r²SCAN+rVV10 run on Y5Ga2Sb2 (Cmce, No. 64) finished: EFG Vzz (Ga) = 5.61 ×10²¹ V/m², Ga quadrupolar asymmetry parameter ηQ = 0.05, Ga quadrupolar coupling magnitude = 23.2 MHz, highest Ga NQR frequency = 11.6 MHz, EFG Vzz (Sb) = 1.90 ×10²¹ V/m², Sb quadrupolar asymmetry parameter ηQ = 0.72
r²SCAN+rVV10 run on Cs2LiCl3 (C2/c) finished: EFG Vzz (Li) = 0.058 ×10²¹ V/m², Li quadrupolar asymmetry parameter ηQ = 0.24, Li quadrupolar coupling magnitude = 0.056 MHz, highest Li NQR frequency = 0.029 MHz
r²SCAN+rVV10 run on BaCrC (P4/nmm, No. 129) finished: EFG Vzz (Ba) = -16.4 ×10²¹ V/m², Ba quadrupolar asymmetry parameter ηQ = 0.00, Ba quadrupolar coupling magnitude = 93.6 MHz, highest Ba NQR frequency = 46.8 MHz, EFG Vzz (Cr) = 9.03 ×10²¹ V/m², Cr quadrupolar asymmetry parameter ηQ = 0.00
r²SCAN+rVV10 run on Sn4AsTeSe2 (P2/m, No. 10) finished: EFG Vzz (As) = 2.32 ×10²¹ V/m², As quadrupolar asymmetry parameter ηQ = 0.33, As quadrupolar coupling magnitude = 17.4 MHz, highest As NQR frequency = 8.88 MHz, EFG Vzz (Te) = 4.48 ×10²¹ V/m², Te quadrupolar asymmetry parameter ηQ = 0.62
r2SCAN run on YMgCo2Ge2 (P-3m1, No. 164) finished: EFG Vzz (Co) = 4.83 ×10²¹ V/m², Co quadrupolar asymmetry parameter ηQ = 0.00, Co quadrupolar coupling magnitude = 49.1 MHz, highest Co NQR frequency = 10.5 MHz, EFG Vzz (Ge) = 2.57 ×10²¹ V/m², Ge quadrupolar asymmetry parameter ηQ = 0.00
r2SCAN run on Sc2ZrAs2 (P4/mbm, No. 127) finished: EFG Vzz (Sc) = 1.02 ×10²¹ V/m², Sc quadrupolar asymmetry parameter ηQ = 0.29, Sc quadrupolar coupling magnitude = 5.43 MHz, highest Sc NQR frequency = 1.15 MHz, EFG Vzz (Zr) = -3.83 ×10²¹ V/m², Zr quadrupolar asymmetry parameter ηQ = 0.00
r²SCAN+rVV10 run on Tl2MnSnSe4 (I-42m) finished: EFG Vzz (Sn) = -2.69 ×10²¹ V/m², Sn quadrupolar asymmetry parameter ηQ = 0.01, EFG Vzz (Se) = 27.5 ×10²¹ V/m², Se quadrupolar asymmetry parameter ηQ = 0.08
r²SCAN+rVV10 run on Sr2CaLaSe4 (P2/m, No. 10) finished: EFG Vzz (Ca) = -0.19 ×10²¹ V/m², Ca quadrupolar asymmetry parameter ηQ = 0.93, Ca quadrupolar coupling magnitude = 0.191 MHz, highest Ca NQR frequency = 0.037 MHz, EFG Vzz (La) = 1.14 ×10²¹ V/m², La quadrupolar asymmetry parameter ηQ = 0.68